First-principles data

- wurtzite GaAs [P63mc], -3% biaxial strain in the (0001) plane: PBEsol+D3 energy relative to the unstrained cell 23.14 meV/atom, mean in-plane stress, positive in tension -5.691 GPa
- Ni3Cu2Al5 [P4/mmm], +3% strain along [110], no Poisson relaxation: PBE (remark: doubtful: the k-mesh, or the interpolation on it, may be too coarse) density of states within about 0.2 eV of the Fermi level 0.279 states/eV per atom
- Ti4Ru5Ni [P4/mmm], -1% (110) biaxial strain: PBEsol net moment 0.12 μB/atom
- In2AlSb3 [I-4m2]: PBE+D3(BJ) (remark: without LO-TO splitting) top optical phonon 312 cm-1
- Ge3Si5C5Sn3 [P3m1], -1% uniaxial strain along [1-100]: revTPSS density of states within about 0.4 eV of the Fermi level 0.170 states/eV per atom
- LiAgCuTe2 [C2/m]: SevenNet-0 (machine-learned potential) (remark: doubtful: it relaxed to a cell whose proportions differ from the given one's by over 8%) volume 26.5 Å³/atom
- GaTe (gallium monotelluride), free-standing 2D crystal, +1% in-plane uniaxial strain perpendicular to the shortest lattice vector: PET-MAD-S 1.6+D3(BJ) (machine-learned potential) lowest optical phonon at the zone centre (negative if imaginary) 44.55 cm⁻¹
- CuMnO2 [P4/mmm], under an applied pressure of 1.5 GPa: PBE net moment 0.00 μB/atom